First-principles data

Compound; Symmetry; Method; Lowest zone-centre optic mode frequency (negative when imaginary) [cm⁻¹]
HgTl2PbCl4; C2/m, No. 12; PBEsol; 15.93